Simulation summary

We ran SevenNet-0 (machine-learned potential) on hexagonal YLuSc2O6 (P-6m2) and found that its bulk modulus is 155 GPa.